optB88-vdW//rev-vdW-DF2 predicts that SiHCl3/RhSi(011) (MnP-type, Si-terminated, axes b < a < c) (remark: the same calculation in rev-vdW-DF2 missed its lab check on binding energies) has a harmonic free energy of adsorption at 10 Pa and 200 °C of 0.60 eV, a harmonic free energy of adsorption at 10 Pa and 300 °C of 0.83 eV and a harmonic free energy of adsorption at 10 Pa and 400 °C of 1.06 eV.